DFT results

At the SevenNet-l3i5 (machine-learned potential) level, Cs2HfCl3I3 in R3m (remark: without LO-TO splitting) shows a maximum zone-center phonon frequency (no LO-TO splitting) of 296 1/cm.

At the r²SCAN+rVV10 level, YScAl2N4 in Pmm2 (remark: doubtful: it includes the strain energy of another functional's geometry) shows a ΔH_f of -1.66 eV per atom.

According to PBE0@PBE, ZrI4 in P-43m ((001)-plane biaxial strain: -2%) has a computed direct band gap of 4.566 eV.

According to PBE, Pd2Ge in P6_3/mmc has a mean atomic volume of 15.3 Å³/atom.

At the PBEsol level, CoZnO2 in P3m1 (ferromagnetically ordered) shows a ΔH_f of -1.03 eV per atom.

At the PBE level, chalcopyrite ZnGeAs2 in I-42d (-3% uniaxial strain along [001]) shows a lowest Γ-point phonon frequency excluding acoustic modes (imaginary reported as negative) of 64.73 1/cm.

According to PBEsol, Ti2N2O in Imm2 (lattice fixed to that of Ge2N2O) has a hole conductivity effective mass (directional harmonic mean) of 2.136 m0.

At the MACE-MPA-0 (machine-learned potential) level, Pb3HfNb2O9 in Cmmm shows a mean atomic volume of 14.1 Å³/atom.